Computed values

Compound; Space group; Case; Functional; Remark; E_f [eV]
SnAl2O4; Ama2; neutral Al vacancy, 42-atom cell, from the pure elements; r²SCAN; -; 9.42
Hf3SiC; Cmcm; neutral silicon monovacancy (V_Si), 30-atom cell, μ_i = μ_i(pure element); HSE06; doubtful: it includes the strain energy of another functional's geometry; 3.34